First-principles data

gas-phase ion-pair formation e⁻ + CuCp(N2) → CuCp⁻ + N2⁺ + e⁻ by PBE0-D3(BJ)//ωB97X-D3(BJ) (remark: not checked against measurements; a structure keeps a stray imaginary mode) -> thermochemical threshold energy at 0 K 16.03 eV
Mo(110) (clean surface), reaction MoCp2H2 → C10H11Mo* + H* (by C-H scission; MoCp2H2 = bis(cyclopentadienyl)dihydridomolybdenum) at a full inhibitor layer of butanethiol (bound by BuSH → C4H9S* + ½ H2; 5.9 per nm²), less one molecule per cell,, at a gas pressure of 10 Pa, in a 1.54 nm² simulation cell by transition-state theory on optB88-vdW//r2SCAN+rVV10 (remark: not checked against measurements; assumes that the H is carried off; from a constrained structure, not a true saddle; the inhibitors move aside, over an unknown barrier; the top may be a constrained point on the way into the layer; with estimated vibrations) -> log10 of the net rate per site in s⁻¹, ignoring competing reactions (150 °C) -8.6, log10 of the net rate per site in s⁻¹, ignoring competing reactions (250 °C) -7.1, log10 of the net rate per site in s⁻¹, ignoring competing reactions (350 °C) -6.1